DFT results

Measurements on Cd1 S1 (phase not stated) find an ionisation energy of 7.26 eV (photothreshold).
Q: What does HSE06@PBE give for the Cd1 S1 (10-10) surface (P6_3/mmc) (9.9 Å film)?
A: The IP is 6.27 eV.